Computed values

[r²SCAN] Σ3 (22-1)/(001)[1-10] asymmetric tilt GB in B1-TiC (remark: not checked against measurements): work of decohesion to relaxed, pristine free surfaces = 4.08 J m⁻², bulk cleavage energy on the grain boundary planes = 6.45 J m⁻²
[r²SCAN] monoclinic HfO2, Ru at the Hf position (Ru_Hf), total magnetic moment 3 μB for q = +1 and 2 μB for q = 0 (remark: such values missed their lab check): spectral width of the emission at T = 0 K (e⁻ capture, initial q = +1) = 0.49 eV